PW6B95-D3(BJ)//ωB97X-D3(BJ) run on gas-phase reaction of Pt(CH₃)₂(CO)₂ with GeH₄ giving the oxidative-addition product PtH(GeH₃)(CH₃)₂(CO)₂ (remark: the same calculation in ωB97M-V missed its lab check on transition metals' reaction enthalpies) finished: enthalpy change of the reaction at 298 K = 38.3 kJ/mol
r2SCAN-D4//ωB97X-D3(BJ) run on gas-phase abstraction reaction of F atoms with SiH₂Cl₂ to give SiHCl₂ and HF finished: enthalpy change of the reaction at 298 K = -191.1 kJ/mol
PW6B95-D3(BJ)//ωB97X-D3(BJ) run on gas-phase insertion Pt(CH3)3Cp + SiHCl → Pt(SiHClCH3)(CH3)2Cp (remark: the same calculation in ωB97M-V missed its lab check on transition metals' reaction enthalpies) finished: enthalpy change of the reaction at 298 K = -334.5 kJ/mol
CCSD(T)//ωB97X-D3(BJ) run on gas-phase abstraction reaction of TaCl₅ with GeH₃ to give TaCl₄ and GeH₃Cl (remark: the same calculation in ωB97M-V missed its lab check on transition metals' reaction enthalpies; strong spin-orbit coupling is left out) finished: enthalpy change of the reaction at 298 K = -54.8 kJ/mol
PBE0-D3(BJ)//ωB97X-D3(BJ) run on silylation channel of the gas-phase Co(CH₂CHCH₂)(CO)₃ + Si₂Cl₆ reaction leading to Co(SiCl₃)(CO)₃ + SiCl₃CH₂CHCH₂ (remark: not checked against measurements; an atom bridges the metal and another atom in the product) finished: enthalpy change of the reaction at 298 K = 0.1 kJ/mol
PBE0-D3(BJ)//ωB97X-D3(BJ) run on gas-phase conversion of TaH(CH₃O)₄ to TaH₂(CH₃O)₃ via protonolysis by H₂ with release of CH₃OH (remark: the same calculation in ωB97M-V missed its lab check on transition metals' reaction enthalpies) finished: enthalpy change of the reaction at 298 K = 135.2 kJ/mol
ωB97M-V//ωB97X-D3(BJ) run on the gas-phase ligand exchange SiH(CH3)2(N(CH3)2) + SiH4 → SiH2(CH3)(N(CH3)2) + SiH3CH3 (remark: not checked against measurements) finished: enthalpy change of the reaction at 298 K = 7.2 kJ/mol, reaction Gibbs free energy (T = 100 °C, p = 1 bar) = 3.4 kJ/mol, reaction Gibbs free energy (T = 200 °C, p = 1 bar) = 2.4 kJ/mol, reaction Gibbs free energy (T = 300 °C, p = 1 bar) = 1.4 kJ/mol, reaction Gibbs free energy (T = 400 °C, p = 1 bar) = 0.4 kJ/mol
PW6B95-D3(BJ)//ωB97X-D3(BJ) run on HfH(CH₃O)₃ + BH₃ → HfH₂(CH₃O)₂ + BH₂OCH₃ (gas-phase ligand exchange) (remark: not checked against measurements) finished: enthalpy change of the reaction at 298 K = 26.1 kJ/mol
PBE0-D3(BJ)//ωB97X-D3(BJ) run on gas-phase conversion of GaHF₂ to GaH₂F via protonolysis by H₂ with release of HF finished: enthalpy change of the reaction at 298 K = 70.9 kJ/mol
PBE0-D3(BJ)//ωB97X-D3(BJ) run on HfF₄ + BCl₃ → HfClF₃ + BCl₂F (gas-phase ligand exchange) (remark: not checked against measurements) finished: enthalpy change of the reaction at 298 K = -37.8 kJ/mol
ωB97M-V//ωB97X-D3(BJ) run on gas-phase reaction of RhCl₃ with H₂S giving the oxidative-addition product RhH(SH)Cl₃ (remark: this method missed its lab check on transition metals' reaction enthalpies; a ground state's spin is unsure; a species has a lower, rearranged form) finished: enthalpy change of the reaction at 298 K = 19.3 kJ/mol, reaction Gibbs free energy (T = 100 °C, p = 1 bar) = 70.4 kJ/mol, reaction Gibbs free energy (T = 200 °C, p = 1 bar) = 83.8 kJ/mol, reaction Gibbs free energy (T = 300 °C, p = 1 bar) = 96.8 kJ/mol, reaction Gibbs free energy (T = 400 °C, p = 1 bar) = 109.5 kJ/mol
PBE0-D3(BJ)//ωB97X-D3(BJ) run on gas-phase abstraction reaction of SnCl₂ with GeH₃ to give SnCl and GeH₃Cl finished: enthalpy change of the reaction at 298 K = -7.7 kJ/mol
PW6B95-D3(BJ)//ωB97X-D3(BJ) run on gas-phase abstraction reaction of SnCl₄ with SiCl₃ to give SnCl₃ and SiCl₄ finished: enthalpy change of the reaction at 298 K = -112.8 kJ/mol
PW6B95-D3(BJ)//ωB97X-D3(BJ) run on gas-phase conversion of AlH(CH₃)₂ to Al(CH₃)₂(PH₂) via protonolysis by PH₃ with release of H₂ finished: enthalpy change of the reaction at 298 K = -38.6 kJ/mol
ωB97M-V//ωB97X-D3(BJ) run on gas-phase conversion of NbF₂I₃ to NbFI₄ via protonolysis by HI with release of HF (remark: this method missed its lab check on transition metals' reaction enthalpies) finished: enthalpy change of the reaction at 298 K = 54.2 kJ/mol, reaction Gibbs free energy (T = 100 °C, p = 1 bar) = 56.0 kJ/mol, reaction Gibbs free energy (T = 200 °C, p = 1 bar) = 57.0 kJ/mol, reaction Gibbs free energy (T = 300 °C, p = 1 bar) = 58.1 kJ/mol, reaction Gibbs free energy (T = 400 °C, p = 1 bar) = 59.2 kJ/mol
PW6B95-D3(BJ)//ωB97X-D3(BJ) (ωB97X-V for some structures) run on gas-phase reaction of RuCl₄ with H₂O giving the oxidative-addition product RuH(OH)Cl₄ (remark: the same calculation in ωB97M-V missed its lab check on transition metals' reaction enthalpies; a ground state's spin is unsure; a structure keeps a stray imaginary mode; spin-contaminated; a species has a lower, rearranged form; the path may end in a higher isomer of the product) finished: enthalpy change of the reaction at 298 K = 263.4 kJ/mol
PBE0-D3(BJ)//ωB97X-D3(BJ) run on gas-phase conversion of Sn(CH₃)₂Cl₂ to Sn(CH₃)Cl₃ via protonolysis by HCl with release of CH₄ finished: enthalpy change of the reaction at 298 K = -90.8 kJ/mol
ωB97M-V//ωB97X-D3(BJ) run on the gas-phase reaction Hf(CH3O)(MeCp)2(CH3) + SiH3OSiOSiH3 → Hf(Si(CH3)(OSiH3)2)(CH3O)(MeCp)2, second reactant: a molecular model of a twofold Si, which is a silylene; surface modeled: silica (remark: not checked against measurements) finished: enthalpy change of the reaction at 298 K = -173.0 kJ/mol, reaction Gibbs free energy (T = 100 °C, p = 1 bar) = -97.1 kJ/mol, reaction Gibbs free energy (T = 200 °C, p = 1 bar) = -75.9 kJ/mol, reaction Gibbs free energy (T = 300 °C, p = 1 bar) = -54.7 kJ/mol, reaction Gibbs free energy (T = 400 °C, p = 1 bar) = -33.5 kJ/mol
ωB97M-V//ωB97X-D3(BJ) run on gas-phase conversion of WBr₃Cl₂ to WBr₂Cl₃ via protonolysis by HCl with release of HBr (remark: this method missed its lab check on transition metals' reaction enthalpies; strong spin-orbit coupling is left out) finished: enthalpy change of the reaction at 298 K = 0.7 kJ/mol, reaction Gibbs free energy (T = 100 °C, p = 1 bar) = 1.9 kJ/mol, reaction Gibbs free energy (T = 200 °C, p = 1 bar) = 2.1 kJ/mol, reaction Gibbs free energy (T = 300 °C, p = 1 bar) = 2.2 kJ/mol, reaction Gibbs free energy (T = 400 °C, p = 1 bar) = 2.4 kJ/mol
PBE0-D3(BJ)//ωB97X-D3(BJ) run on gas-phase protolysis WHCp2I + HI → WCp2I2 + H2 (remark: the same calculation in ωB97M-V missed its lab check on transition metals' reaction enthalpies) finished: enthalpy change of the reaction at 298 K = -54.2 kJ/mol
ωB97M-V//ωB97X-D3(BJ) run on gas-phase abstraction Cu(hfac)(vtms) + OH → Cu(Si(CH2)(CH3)2(CHCH2))(hfac) + H2O, hfac: hexafluoroacetylacetonate, vtms: vinyltrimethylsilane, SiC5H12 (remark: this method missed its lab check on transition metals' reaction enthalpies) finished: enthalpy change of the reaction at 298 K = -65.6 kJ/mol, reaction Gibbs free energy (T = 100 °C, p = 1 bar) = -70.0 kJ/mol, reaction Gibbs free energy (T = 200 °C, p = 1 bar) = -71.2 kJ/mol, reaction Gibbs free energy (T = 300 °C, p = 1 bar) = -72.5 kJ/mol, reaction Gibbs free energy (T = 400 °C, p = 1 bar) = -73.6 kJ/mol
PBE0-D3(BJ)//ωB97X-D3(BJ) run on gas-phase conversion of GeCl₂(NH₂)₂ to GeCl(NH₂)₃ via protonolysis by NH₃ with release of HCl finished: enthalpy change of the reaction at 298 K = 57.9 kJ/mol
r2SCAN-D4//ωB97X-D3(BJ) run on the gas-phase reaction MoOCl4 + Si(OCH3)(OSiH3)3 → Mo(OSi(OSiH3)3)(CH3O)Cl4, second reactant: a molecular model of a methoxy group; surface modeled: silica (remark: not checked against measurements) finished: enthalpy change of the reaction at 298 K = -40.2 kJ/mol
PW6B95-D3(BJ)//ωB97X-D3(BJ) run on gas-phase protolysis Ni(tmeda)Cl2 + H2O2 → Ni(tmeda)(OOH)Cl + HCl, tmeda: tetramethylethylenediamine (remark: the same calculation in ωB97M-V missed its lab check on transition metals' reaction enthalpies) finished: enthalpy change of the reaction at 298 K = 73.8 kJ/mol